[DFT-HSE06] orthorhombic Mg3RuPd2InGe2 (Amm2, no. 38): ΔE_f = -0.5 eV/atom
[HISS+SOC] monoclinic MgCd2STe2(010) surface (Cm, no. 8), 8.8 Å thick layer: calculated minimum direct energy gap = 2.940 eV
[DFT-PBEsol] Zn3S2Te (P3m1), (11-20) surface, 7.9 Å film: E_vac − E_VBM = 5.5 eV
[PET-MAD-S 1.6 (machine-learned potential)] tetragonal CaMgLaAg(110) surface (P4mm, no. 99), 5.3 Å thick layer: surface energy per unit area = 0.7 J/m2
[DFT (LDA)] trigonal CoCuIn3(11-20) surface (P3m1, no. 156), 4.4 Å thick layer (remark: doubtful: it includes the strain energy of another functional's geometry): surface energy per unit area = 1.2 J/m2
[DFT-r2SCAN] ScMnSi (P4/nmm), (100) surface, 3.7 Å film (remark: doubtful): work function Φ = 3.4 eV
[DFT-r2SCAN] LaScZn2 (P4/mmm), Y substituting for La, 1 in 8: substitutional energy = -0.1 eV
[DFT-r2SCAN] tetragonal Ta9VMo6 (P4mm, no. 99), pair in the middle configuration: DOS within ~0.4 eV of E_F = 0.881 states/eV per atom, binding energy E_b of the defect pair (negative for attraction) = -0.028 eV
[DFT-HSE06] monoclinic Ba2YB2O6Cl (P2_1/m, no. 11), Lu replacing Y, sublattice concentration 1/4 (remark: doubtful: it includes the strain energy of another functional's geometry): substitutional energy = 0.3 eV
[DFT-HSE06] trigonal ZrMo2SiC4 (P3m1, no. 156): DOS within ~0.4 eV of E_F = 0.256 states/eV per atom
[DFT (LDA)] Cd8SeTe7 (Pmm2): electron effective mass = 0.04 mₑ
[DFT-r2SCAN] Sn3Se3S, sheet: calculated largest energy gap near the Fermi level = 0.432 eV, calculated highest occupied to lowest unoccupied eigenvalue gap = 0.432 eV